compound  space group  theory  result
Ba12Au6N  #148  DFT (r2SCAN)  mean Bader charge (Ba) 1.05 e; mean Bader charge (Au) -1.78 e; mean Bader charge (N) -1.89 e
CaPd2Bi  #59  DFT (r2SCAN)  mean Bader charge (Ca) 1.41 e; mean Bader charge (Pd) -0.64 e; mean Bader charge (Bi) -0.13 e
Y8NTe4Se3  #166  r2SCAN+rVV10  mean Bader charge (Y) 1.64 e; mean Bader charge (N) -2.23 e; mean Bader charge (Te) -1.44 e; mean Bader charge (Se) -1.69 e
zinc tetrafluoroborate  #12  r2SCAN+rVV10  mean Bader charge (Zn) 1.57 e; mean Bader charge (B) 2.52 e; mean Bader charge (F) -0.82 e
Rb2(C6HO4Cl2)2(C6H2O4Cl2)·6H2O  P-1  r2SCAN+rVV10  mean Bader charge (Rb) 0.91 e; mean Bader charge (H) 0.65 e; mean Bader charge (C) 0.62 e; mean Bader charge (O) -1.22 e; mean Bader charge (Cl) -0.21 e
SrMg30ZnO32  #123  DFT (r2SCAN)  mean Bader charge (Sr) 1.46 e; mean Bader charge (Mg) 1.74 e; mean Bader charge (Zn) 1.30 e; mean Bader charge (O) -1.72 e
La6Bi2SbSe3  #12  r2SCAN+rVV10  mean Bader charge (La) 1.56 e; mean Bader charge (Bi) -1.59 e; mean Bader charge (Sb) -1.69 e; mean Bader charge (Se) -1.48 e
Co5RhAl6  #65  DFT (r2SCAN)  mean Bader charge (Co) -1.87 e; mean Bader charge (Rh) -2.77 e; mean Bader charge (Al) 2.02 e
NaTlMgF6  #102  DFT (r2SCAN)  mean Bader charge (Na) 0.91 e; mean Bader charge (Tl) 1.96 e; mean Bader charge (Mg) 1.80 e; mean Bader charge (F) -0.78 e
K2SrMgBi2  Pmc21  r2SCAN+rVV10  mean Bader charge (K) 0.72 e; mean Bader charge (Sr) 1.38 e; mean Bader charge (Mg) 1.42 e; mean Bader charge (Bi) -2.12 e
In2Cr2F7  #65  r2SCAN+U  mean Bader charge (In) 1.26 e; mean Bader charge (Cr) 1.61 e; mean Bader charge (F) -0.82 e
SrNi2V2O8  #110  r2SCAN+U  mean Bader charge (Sr) 1.69 e; mean Bader charge (Ni) 1.39 e; mean Bader charge (V) 2.26 e; mean Bader charge (O) -1.13 e
Fr2NiH6  Fm-3m  DFT (r2SCAN)  mean Bader charge (Fr) 0.83 e; mean Bader charge (Ni) 0.41 e; mean Bader charge (H) -0.35 e
Au4SnSb  #1  DFT (r2SCAN)  mean Bader charge (Au) -0.37 e; mean Bader charge (Sn) 0.87 e; mean Bader charge (Sb) 0.59 e
Na3LaHo2Se6  #12  r2SCAN+rVV10  mean Bader charge (Na) 0.86 e; mean Bader charge (La) 1.84 e; mean Bader charge (Ho) 1.90 e; mean Bader charge (Se) -1.37 e
CsPuI6  P-1  r2SCAN+U  mean Bader charge (Cs) 0.86 e; mean Bader charge (Pu) 1.84 e; mean Bader charge (I) -0.45 e
Tl6MnNbS8  #215  r2SCAN+rVV10  mean Bader charge (Tl) 0.61 e; mean Bader charge (Mn) 1.18 e; mean Bader charge (Nb) 1.89 e; mean Bader charge (S) -0.84 e
BaMnVF7  #15  r2SCAN+U  mean Bader charge (Ba) 1.76 e; mean Bader charge (Mn) 1.65 e; mean Bader charge (V) 2.13 e; mean Bader charge (F) -0.79 e
Ta2Pd  #69  DFT (r2SCAN)  mean Bader charge (Ta) 0.45 e; mean Bader charge (Pd) -0.90 e
Y2Pt3Si2  #55  DFT (r2SCAN)  mean Bader charge (Y) 1.78 e; mean Bader charge (Pt) -1.45 e; mean Bader charge (Si) 0.39 e
Gd2O2BrCl  #99  r2SCAN+rVV10  mean Bader charge (Gd) 2.12 e; mean Bader charge (O) -1.35 e; mean Bader charge (Br) -0.75 e; mean Bader charge (Cl) -0.80 e
Ag3TcBr6Cl2  #12  r2SCAN+rVV10  mean Bader charge (Ag) 0.65 e; mean Bader charge (Tc) 1.41 e; mean Bader charge (Br) -0.39 e; mean Bader charge (Cl) -0.50 e
Na2MgMnCl6  #146  r2SCAN+U  mean Bader charge (Na) 0.89 e; mean Bader charge (Mg) 1.75 e; mean Bader charge (Mn) 1.48 e; mean Bader charge (Cl) -0.83 e
SrPd2P4  #70  DFT (r2SCAN)  mean Bader charge (Sr) 1.48 e; mean Bader charge (Pd) -0.20 e; mean Bader charge (P) -0.27 e
Sc6NS5  #12  DFT (r2SCAN)  mean Bader charge (Sc) 1.64 e; mean Bader charge (N) -2.11 e; mean Bader charge (S) -1.55 e
YbNi2  #227  DFT (r2SCAN)  mean Bader charge (Yb) 1.24 e; mean Bader charge (Ni) -0.62 e
Cs2Pb(TeO3)2  R-3m  DFT (r2SCAN)  mean Bader charge (Cs) 0.88 e; mean Bader charge (Pb) 1.42 e; mean Bader charge (Te) 2.14 e; mean Bader charge (O) -1.24 e
CaYPdGa  Amm2  DFT (r2SCAN)  mean Bader charge (Ca) 1.32 e; mean Bader charge (Y) 1.57 e; mean Bader charge (Pd) -1.71 e; mean Bader charge (Ga) -1.19 e
Y8RuAg2  #12  DFT (r2SCAN)  mean Bader charge (Y) 1.14 e; mean Bader charge (Ru) -3.67 e; mean Bader charge (Ag) -2.72 e
GdRuGa3  #221  DFT (r2SCAN)  mean Bader charge (Gd) 1.46 e; mean Bader charge (Ru) -0.95 e; mean Bader charge (Ga) -0.17 e
C14H13N3O  #4  r2SCAN+rVV10  mean Bader charge (C) 0.15 e; mean Bader charge (H) 0.06 e; mean Bader charge (O) -1.16 e; mean Bader charge (N) -0.56 e
C10H8N4O2  #2  r2SCAN+rVV10  mean Bader charge (C) 0.29 e; mean Bader charge (H) 0.10 e; mean Bader charge (O) -0.53 e; mean Bader charge (N) -0.66 e